Simulation summary

polar orthorhombic (Pca21) HfO2 with Al on 3.12% of the cation sites and H on 1.56% of the anion sites (stress-free, one quasi-random Hf31AlO63H cell, uniform polarization reversal with the polar and spacer layers swapping roles) was studied in PBEsol (remark: not checked against measurements), where its E<sub>reversed</sub> − E<sub>initial</sub> (dopants fixed in place) equals 16.8 meV per formula unit and its spontaneous polarization P<sub>s</sub> (half the switched charge along c) equals 51.8 μC/cm².
Within HSE06 ΔSCF on r2SCAN geometries, an O atom (neighbours Ga at 1.84 Å (which has 4 O), Zn at 2.00 Å (5 O), Zn at 2.05 Å (4 O), Ga at 2.14 Å (5 O)) in amorphous indium gallium zinc oxide with an atomic ratio of In:Ga:Zn = 2:1:3 (pristine, quenched model 7) (remark: not checked against measurements; a learned potential made the glass) is found to have an O 1s core-level binding energy shift relative to the O average in the defect-free film of -0.46 eV.
gaseous SnH2(CO) (name: carbonyldihydridotin) was studied in G0W0@ωB97X-D3(BJ)//ωB97X-D3(BJ), where its E<sub>B</sub> of occupied level 1 (numbered from the HOMO, degenerate levels grouped) equals 8.6 eV.
Within HSE06 ΔSCF on r2SCAN geometries, an As–Be defect pair (As<sub>C</sub>–Be<sub>C</sub>) in carbon (Fd-3m, no. 227) (charge -1, atom: As with 3 C at 1.79 Å and 1 Be at 1.81 Å, part of the defect) (remark: such values missed their lab check; one k-point can split like atoms by about 0.3 eV) is found to have an As 3d core-level shift with respect to As_C in the +1 charge state of -3.62 eV.
Within HSE06 on r2SCAN geometries, a Ga atom (bonded to 5 O; to 4 O without the defect; 2.84 Å from the defect) at an O vacancy (charge 0; the missing O was bonded to 3 Ga; nearest metals Ga at 1.4 Å, Ga at 1.5 Å, Ga at 2.8 Å, Ga at 3.2 Å and Ga at 3.3 Å) in amorphous Ga2O3 (remark: such values missed their lab check; a learned potential made the glass) is found to have a gallium-71 quadrupolar coupling C_Q of 19.8 MHz.
Within HSE06 on r2SCAN geometries, a Zn atom (bonded to 5 O; 3.47 Å from the defect) at an O vacancy holding one H (charge -1; as H on metal; the missing O was bonded to 1 Ga and 2 Zn; nearest metals Zn at 1.3 Å, Zn at 2.0 Å, Ga at 2.7 Å, Ga at 3.2 Å and Ga at 3.4 Å) in amorphous GaZnO_x (Ga/Zn = 1/2) (remark: such values missed their lab check; a learned potential made the glass; metals trap two of the electrons, and in HSE06 such forms are almost never as stable as charge +1) is found to have a C_Q(⁶⁷Zn) of -24.9 MHz.
Ni(CH<sub>3</sub>)Cl* on Al-terminated Ni<sub>2</sub>Al<sub>3</sub>(10-11) was studied in rev-vdW-DF2, where its shortest interfacial Ni–Al bond, adsorbate Ni to surface Al equals 2.34 Å, its shortest interfacial C–Al bond, adsorbate C to surface Al equals 2.07 Å, its shortest interfacial Cl–Al bond, adsorbate Cl to surface Al equals 2.32 Å, its d(Ni–C) in the adsorbate equals 2.27 Å, its longest carbon-hydrogen bond length in the adsorbate equals 1.13 Å and its d(Ni–Cl) in the adsorbate equals 2.35 Å.
Within PBEsol, perovskite BaTiO3 with 6 Nd for Ba and 6 Al for Ti in 8 formula units (one quasi-random cell, stress-free, space group Ama2, pseudocubic axes a ≤ b ≤ c) (remark: not checked against measurements; its symmetry isn't settled; one mode may be slightly unstable) is found to have an a-axis lattice constant of 3.788 Å, a lattice constant b of 3.816 Å, a c lattice parameter of 3.816 Å, a volume per formula unit of 55.17 Å³, a ⟨B–X–B⟩ angle (B = octahedral cation, X = bridging anion) of 165.8 degrees and a largest deviation of α, β or γ from 90° of 0.3 degrees.
The reaction O-Co(C5H5)* + H2 → O-CoH* + CpH (co-reactant's ligand exchange; following O-H* + CoCp2 → O-Co(C5H5)* + CpH; the grafted Co is bonded to one O and one OH of the surface) on hydroxylated α-cristobalite SiO<sub>2</sub>(101) with 4.9 single silanols per nm² (A = 1.63 nm² per surface cell) was studied in rev-vdW-DF2//r2SCAN+rVV10 (remark: r2SCAN+rVV10 missed its lab check on barriers; a spin crossing wasn't calculated; its electronic state is in doubt; the reference surface isn't in its lowest form), where its apparent barrier referenced to separated reactants equals 0.24 eV.
amorphous Zr<sub>2</sub>Al<sub>2</sub>O<sub>7</sub> with one added W atom (charge state q = +2, lowest-energy site per supercell, averaged over supercells) was studied in r2SCAN (remark: a learned potential made the glass), where its Bader charge of W equals 1.77 e and its M<sub>tot</sub> equals 1 μB.
Within r2SCAN, GaP (F-43m) with Si on 3.12% of the Ga sites (7.7×10²⁰ cm⁻³) (periodic array of neutral dopants, at the undoped r2SCAN lattice) (remark: not checked against measurements; rough, as the carriers share unlike valleys) is found to have an average linear lattice expansion if the cell were free to relax of -0.128 %, a dopant-induced linear strain normalized to dopant density of -1.66 Å³ and a calculated E<sub>g</sub>(strained) − E<sub>g</sub>(unstrained) for the dopant-induced lattice strain alone of -0.006 eV.
A surface Al atom (bonded to 3 O, and to F of the adsorbate; 0.5 Å above the adsorbate-free surface's top heavy atom) beside the adsorbed product of the step WF5* → WF4* + F* (earlier: WF6 dissociates at its bond to F) on bare, unpassivated (0001) surface of the α polymorph of Al<sub>2</sub>O<sub>3</sub> (0.73 nm⁻² coverage) was studied in r2SCAN on r2SCAN+rVV10 geometries (remark: the product may have lower forms), where its atoms-in-molecules (AIM) charge on Al in the ground state equals 2.50 e and its final-state partial charge on Al from Bader analysis, including the charge of the core hole equals 3.02 e.
Within HSE06 on r2SCAN geometries, a Ga atom (with a share of the trapped electrons; neighbours O at 1.96, 2.04, 2.07 and 2.17 Å; nearest metal Ga at 2.87 Å; 1.81 Å from the defect) at an O vacancy holding one H (charge -1; as H on metal; the missing O was bonded to 1 In and 2 Ga; nearest metals In at 1.8 Å, Ga at 1.8 Å, Ga at 2.4 Å, Ga at 3.2 Å and Ga at 3.3 Å) in amorphous indium gallium zinc oxide with an atomic ratio of In:Ga:Zn = 1:4:1 (remark: such values missed their lab check; a learned potential made the glass; metals trap two of the electrons, and in HSE06 such forms are almost never as stable as charge +1) is found to have a gallium-71 quadrupolar coupling C_Q of -8.3 MHz and an EFG tensor asymmetry of 0.56.
In_5 on bare Ge(100)-p(2×2) featuring buckled surface dimers, no passivation (putative global minimum, unreacted with the surface) was studied in rev-vdW-DF2 (remark: the same calculation in r2SCAN+rVV10 missed its lab check; a cluster changed between flat and heaped in this method; the flat form isn't level), where its −E<sub>form</sub> per atom of the adsorbed cluster, relative to isolated adatoms (positive = stable) equals 0.12 eV, its cluster binding energy per atom with respect to atoms in vacuum (> 0 if bound) equals 2.57 eV and its fragmentation energy into adsorbed clusters of 3 and 2 atoms equals 0.22 eV.
Within harmonic transition-state theory on RPBE//rev-vdW-DF2, the reaction ScI3* + SiCl3* → ScI2* + SiCl3I* on Sc/Si-terminated ScSi(010) (axes c < a < b) (remark: close to its periodic image, so may depend on the cell's size; only an estimate, as no saddle converged; a reactant or product has no intact minimum; further bonds break past the saddle) is found to have a log10 of the forward rate constant in s⁻¹ at 200 °C, per site at unit coverages of 0.7, a log10 of the forward rate constant in s⁻¹ at 300 °C, per site at unit coverages of 2.8 and a log10 of the forward rate constant in s⁻¹ at 400 °C, per site at unit coverages of 4.2.
the aqueous cleavage of the Ti-N bond of Ti(OOH)(OH)2-NHTi(OH)3 (a cluster model of titanium nitride in peroxide) by F⁻ (3 extra explicit H2O, [etchant] = 1 M, incoming ligand coordinates to the metal first) was studied in LC-ωPBE-D3(BJ)/SMD//B3LYP-D4 (remark: this method missed its lab check; includes the metal's uptake of water; the metal may hold too few waters; forms with a further bridge, which can be much lower, were left out), where its Gibbs free energy of the reactant complex relative to the separated reactants at 25 °C equals 5.0 kJ/mol, its ΔG<sub>TS1</sub> relative to the sum of the isolated reactants (Ti–F bond making, T = 25 °C) equals 32.0 kJ/mol, its Gibbs energy with respect to the infinitely separated reactants of the intermediate with the bond intact and a new group other than water coordinated to the metal at 25 °C equals -17.5 kJ/mol, its ΔG‡(TS2) with respect to the separated reactants for Ti–N bond scission at 25 °C equals 5.0 kJ/mol and its Gibbs free energy of the product complex relative to the separated reactants at 25 °C equals -103.9 kJ/mol.